DFT results

Task: estimate the RPBE result for HfTiO4 in P-4m2.
Answer: calculated E<sub>gap</sub> 2.31 eV
As measured, HfTiO4 (orthorhombic, Pbcn) has an optical gap of 3.42 eV (film, annealed, indirect allowed transition, XPS Hf:Ti 0.38:0.62, optical absorption).